According to PBEsol, magnesium at the indium position in trigonal InAu₂PdCo [P3m1] (on 1 of 6 sublattice sites) has a substitution energy of -0.41 eV.
At the LDA level, lithium at the magnesium position (12-fold site) in monoclinic CuScMg₂ [C2/m] (on 1 of 16 sublattice sites) (remark: doubtful: it includes the strain energy of another functional's geometry) shows a substitution energy of 0.30 eV.
According to PET-MAD-S 1.6 (machine-learned potential), lutetium at the yttrium position in monoclinic Al₁₁RuY [C2/m] (on 1 of 4 sublattice sites) has a substitution energy of 0.41 eV.
At the r²SCAN+SOC level, Sn substituting for Sc in AlB2-type ScB2 [P6/mmm] (1 in 8) shows a substitution energy of 4.94 eV.
At the PET-OMat-S (machine-learned potential) level, germanium at the tin position (site 2 of 2) in tetragonal Sn₃Pd₁₂Nb [P4/mmm] (on 1 of 6 sublattice sites) shows a substitution energy of 0.62 eV.
According to rVV10, gallium at the cobalt position in cubic CoFe₂Ge [F4̄3m] (on 1 of 8 sublattice sites) (remark: doubtful: it includes the strain energy of another functional's geometry) has a substitution energy of 1.46 eV.
At the PET-MAD-S 1.6 (machine-learned potential) level, Sn substituting for Al in Ir7Al [Fm-3m] (1 in 4) shows a substitution energy of 1.50 eV.
According to HSE06, Si substituting for Ge in Rb2CdGe [Cmcm] (1 in 8) has a substitution energy of 0.52 eV.
At the r2SCAN level, bromine at the selenium position (next to 1 Ga and 3 Zn) in monoclinic GaZn₂AgSe₄ [Pm] (on 1 of 16 sublattice sites) shows a substitution energy of 0.97 eV.
At the SOGGA11 level, boron at the aluminum position (site 6 of 6) in triclinic Al₆PAsSb₄ [P1] (on 1 of 24 sublattice sites) shows a substitution energy of 2.23 eV.
At the PET-OMat-S (machine-learned potential) level, rhenium at the aluminum position (site 3 of 3) in hexagonal Al₅W [P6₃22] (on 1 of 30 sublattice sites) shows a substitution energy of 0.48 eV.
At the PET-OMat-S (machine-learned potential) level, antimony at the phosphorus position in triclinic LiHAlPO₅ [P1̄] (on 1 of 4 sublattice sites) shows a substitution energy of 5.22 eV.